DFT results

We ran r²SCAN on AgMgCl3 in P-31m and found that its lattice constant a is 6.623 Å, its lattice constant c is 6.102 Å, its density is 3.418 g/cm³ and its mean distance to the nearest neighbour is 2.500 Å. When PdPtMg2 in I4/mmm is calculated with r²SCAN, the lattice constant a is 4.281 Å, the lattice constant c is 6.783 Å, the density is 9.354 g/cm³ and the mean distance to the nearest neighbour is 2.731 Å. We ran r²SCAN on SrPdPt2O6 in Cmmm and found that its lattice constant a is 7.347 Å, its lattice constant b is 10.41 Å, its lattice constant c is 3.219 Å, its density is 9.176 g/cm³, its mean distance to the nearest neighbour is 2.056 Å and its shortest distance from Pd to its first shell of neighbours is 2.026 Å. When Ti2WIn in P4/mmm is calculated with PBEsol, the lattice constant a is 3.265 Å, the lattice constant c is 6.373 Å, the density is 9.639 g/cm³ and the mean distance to the nearest neighbour is 2.758 Å. When Cs2PdF6 in P-3m1 (at 5 GPa) is calculated with r²SCAN, the lattice constant a is 5.995 Å, the lattice constant c is 4.689 Å, the density is 5.532 g/cm³ and the mean distance to the nearest neighbour is 2.140 Å. When wurtzite ZnTe in P63mc is calculated with r²SCAN, the lattice constant a is 4.312 Å, the lattice constant c is 7.101 Å, the density is 5.605 g/cm³, the mean distance to the nearest neighbour is 2.647 Å and the mean distance from Te to its 4 nearest neighbours is 2.648 Å. Experiment gives it a = 4.31, c = 7.09 Å (wurtzite, 298 K). Experiment gives ZnTe (zinc blende, F-43m) a density of 5.54 g/cm³. We ran r²SCAN on RbBrF2 in P63/mmc and found that its lattice constant a is 4.610 Å, its lattice constant c is 11.74 Å, its density is 3.125 g/cm³ and its mean distance to the nearest neighbour is 2.190 Å. We ran r²SCAN on Pb2FrF5 in I4/mmm and found that its lattice constant a is 4.762 Å, its lattice constant c is 14.01 Å, its density is 7.655 g/cm³ and its mean distance to the nearest neighbour is 2.469 Å. When AlGaN2 in R-3m (at a pressure of 1.5 GPa) is calculated with r²SCAN, the lattice constant a is 2.916 Å, the lattice constant c is 14.29 Å, the density is 5.902 g/cm³, the mean distance to the nearest neighbour is 2.048 Å, the shortest distance from N to its first shell of neighbours is 2.033 Å and the longest distance from N to its first shell of neighbours is 2.093 Å. We ran r²SCAN on HfCdCu2Se2Te2 in Fmm2 (under biaxial strain of +0.5% in the (001) plane) and found that its lattice constant a is 8.560 Å, its lattice constant b is 8.620 Å, its lattice constant c is 11.78 Å, its density is 6.351 g/cm³, its mean distance to the nearest neighbour is 2.530 Å and its shortest distance from Hf to its first shell of neighbours is 2.537 Å. We ran r²SCAN on SnMg2SiN4 in I-42m and found that its lattice constant a is 4.512 Å, its lattice constant c is 9.473 Å, its density is 4.330 g/cm³, its mean distance to the nearest neighbour is 1.880 Å, its shortest distance from Si to its first shell of neighbours is 1.766 Å and its longest distance from Si to its first shell of neighbours is 1.766 Å. We ran r²SCAN on Sc2InF7 in Cmmm and found that its lattice constant a is 6.534 Å, its lattice constant b is 10.77 Å, its lattice constant c is 4.063 Å, its density is 3.923 g/cm³, its mean distance to the nearest neighbour is 2.139 Å and its mean distance from Sc to its 7 nearest neighbours is 2.081 Å.